* Ag2GaAlO4 in P-6m2, hexagonal: r2SCAN volume 11.5 Å³ per atom
* In5N2PAs2 in Cm, monoclinic: r2SCAN volume 21.9 Å³ per atom
* Br4ICl3 in Imm2, orthorhombic: rVV10 volume 30.5 Å³ per atom
* MoWGe4 in Cmmm, orthorhombic, at 9 GPa: WC volume 14.3 Å³ per atom